Computed values

| Compound | Space group | Case | Theory | Result |
|---|---|---|---|---|
| SrAu3Ag2 | P6/mmm | - | PBEsol | density of states within about 0.4 eV of the Fermi energy 0.384 states/eV per atom |
| Ta3W2 | I4/mmm | neutral H interstitial, 25-atom cell | HSE06 | density of states within about 0.4 eV of the Fermi energy 0.692 states/eV per atom |
| Ir2Pt | P-3m1 | Ni_Pt, 1 in 9 | r2SCAN | density of states within about 0.4 eV of the Fermi energy 1.125 states/eV per atom |
| W5Mo7 | P2/m | - | HSE12 | density of states within about 0.4 eV of the Fermi energy 0.360 states/eV per atom |
| CaCuIn4 | P2_1/m | neutral V_Cu, 24-atom cell | PBEsol | density of states within about 0.4 eV of the Fermi energy 0.342 states/eV per atom |
| Ba3Cu6Si2Ge | C2/m | - | r2SCAN | density of states within about 0.4 eV of the Fermi energy 0.390 states/eV per atom; energy of mixing ΔE_mix (reference states: BaCu2Si and BaCu2Ge, both in space group R-3m) 0.649 meV/atom |
| TiTa2W3 | P4/mmm | - | MS-PBEl | density of states within about 0.4 eV of the Fermi energy 1.044 states/eV per atom |
| LaAu10Ag2 | P-1 | Ni_Au (site 5 of 6), 1 in 20 | HISS | density of states within about 0.4 eV of the Fermi energy 0.251 states/eV per atom |